{"formula": "CsH2PO4", "sg": "P21", "xc": "r2SCAN", "elastic constant (C44) [GPa]": 9.6, "elastic constant (C55) [GPa]": 5.0, "elastic constant (C66) [GPa]": 9.2, "elastic constant (C15) [GPa]": 3.9, "elastic constant (C25) [GPa]": 0.1, "elastic constant (C35) [GPa]": 3.7}
{"formula": "Al2GeO4", "sg": "Ama2", "xc": "r2SCAN", "elastic constant (C44) [GPa]": 19.4, "elastic constant (C55) [GPa]": 57.2, "elastic constant (C66) [GPa]": 25.1}
{"formula": "ordered In0.5Ga1.5O3", "sg": "Cm", "xc": "r2SCAN", "elastic constant (C44) [GPa]": 30.8, "elastic constant (C55) [GPa]": 64.3, "elastic constant (C66) [GPa]": 80.7, "elastic constant (C15) [GPa]": 51.0, "elastic constant (C25) [GPa]": 39.4, "elastic constant (C35) [GPa]": 25.6}
{"formula": "ZnMnGa4S8", "sg": "C2", "xc": "r2SCAN and HSE06", "elastic constant (C11) [GPa]": 87.4, "elastic constant (C12) [GPa]": 38.8, "elastic constant (C13) [GPa]": 13.4, "elastic constant (C22) [GPa]": 74.9, "elastic constant (C23) [GPa]": 38.9, "elastic constant (C33) [GPa]": 87.5}
{"formula": "MgCdSn2P4", "sg": "I-4", "xc": "r2SCAN+rVV10 and r2SCAN", "elastic constant (C11) [GPa]": 91.9, "elastic constant (C12) [GPa]": 52.5, "elastic constant (C13) [GPa]": 54.1, "elastic constant (C33) [GPa]": 88.9, "elastic constant (C44) [GPa]": 41.4, "elastic constant (C66) [GPa]": 39.4}
{"formula": "SrMgNiH4", "sg": "P2_13", "xc": "r2SCAN", "elastic constant (C11) [GPa]": 90.7, "elastic constant (C12) [GPa]": 33.1, "elastic constant (C44) [GPa]": 35.8}
{"formula": "Ag2BeSiS4", "sg": "I-4", "xc": "r2SCAN", "elastic constant (C16) [GPa]": 0.4}
{"formula": "Ca4BiSbO", "sg": "I4mm", "xc": "r2SCAN+rVV10 and r2SCAN", "elastic constant (C11) [GPa]": 110, "elastic constant (C12) [GPa]": 26.5, "elastic constant (C13) [GPa]": 27.8, "elastic constant (C33) [GPa]": 71.8, "elastic constant (C44) [GPa]": 30.2, "elastic constant (C66) [GPa]": 46.1}